Simulation summary

| Compound | Symmetry | Functional | Result |
|---|---|---|---|
| monoclinic MnNi8Al2 | No. 12 | r²SCAN | magnetisation μ0M 0.65 T; spin polarisation at the Fermi level -36 % |
| Co2HfNb4Se12 | C2/m | r2SCAN+rVV10 | magnetisation μ0M 0.017 T; spin polarisation at the Fermi level -6 % |
| tetragonal Ni14GeSi | No. 123 | r²SCAN | magnetisation μ0M 0.52 T; spin polarisation at the Fermi level -76 % |
| trigonal Ti9In3C2 | No. 164 | r²SCAN | magnetisation μ0M 0.33 T; spin polarisation at the Fermi level -8 % |
| orthorhombic Ta2Co3Rh3 | No. 47 | r²SCAN | magnetisation μ0M 0.37 T; spin polarisation at the Fermi level -74 % |
| Rb2KTiBr6 | Pmmn | r2SCAN+U+rVV10 | magnetisation μ0M 0.032 T |
| Mo4Cr2Al3C3 | C2/c | r²SCAN | magnetisation μ0M 0.29 T; spin polarisation at the Fermi level 0.0 % |
| NiMn4O8 | C2/m | r2SCAN+U | magnetisation μ0M 0.33 T; spin polarisation at the Fermi level 100 % |